DFT results

V_O+2H near the interface of a-SiO2 on a-InGaZnO4 (model 2), 0.5 Å into the amorphous InGaZnO4 from interface 1
functional: DFT-r2SCAN
remark: one site in one model; includes a wider rearrangement of the stack; a lower structure may be missing; the passivant doesn't stay bonded at the defect; a nearby site is lower; a lower state of another sort isn't counted; an unsure charge correction; not checked against measurements
binding energy (positive if bound) relative to 2 free H atoms (Fermi level at the VBM of amorphous InGaZnO4): 8.61 eV
binding energy (positive if bound) relative to 2 free H atoms (Fermi level at mid-gap of amorphous InGaZnO4): 7.10 eV

V_O with 2 added H near the a-Al2O3/a-InGaZnO4 interface, 2.5 Å into the amorphous InGaZnO4 from interface 2
functional: HISS
remark: one site in one model; a nearby site is lower; a lower state of another sort isn't counted; a lower structure may be missing; the passivant doesn't stay bonded at the defect; includes a wider rearrangement of the stack; an unsure charge correction; not checked against measurements
binding energy (positive if bound) relative to 2 free H atoms (Fermi level at the VBM of amorphous InGaZnO4): 11.82 eV
binding energy (positive if bound) relative to 2 free H atoms (Fermi level at mid-gap of amorphous InGaZnO4): 8.26 eV

V_O with 2 added H near the a-Al2O3/a-InGaZn4O7 interface, 1.9 Å into the amorphous Al2O3 from interface 1
functional: DFT-HSE06
remark: one site in one model; not checked against measurements
binding energy (positive if bound) relative to 2 free H atoms (charge 0 before and after): 5.64 eV